1. clean W(110), reaction Si(OH)(OtBu)3 → Si(OH)(OtBu)2* + OtBu* (Si(OH)(OtBu)3 = tris(tert-butoxy)(hydroxy)silane) at a full inhibitor layer of aniline (bound by aniline → C6H6N* + ½ H2; 2.7 per nm²), 10 Pa gas pressure, 1.48 nm² cell: transition-state theory on rev-vdW-DF2//r2SCAN+rVV10 (remark: not checked against measurements; from a constrained structure, not a true saddle; the final products' energy is unknown; with estimated vibrations) log10 of the net rate per site in s⁻¹, ignoring competing reactions (150 °C) -65.1, log10 of the net rate per site in s⁻¹, ignoring competing reactions (250 °C) -53.5, log10 of the net rate per site in s⁻¹, ignoring competing reactions (350 °C) -45.6